Calculated properties

The complex formed by a vanadium substitutional on Si and a Cl substitutional on C in 4H-silicon carbide (4H, charge state +1, S = 3/2, C(k) and Si(k) sites, approx. Cs symmetry) was studied in r2SCAN on HSE06 geometries, where its spin population summed over all C atoms equals 0.33 electrons, its spin population summed over all Cl atoms equals 0.06 electrons, its spin population summed over all Si atoms equals 0.87 electrons and its spin population summed over all V atoms equals 1.74 electrons.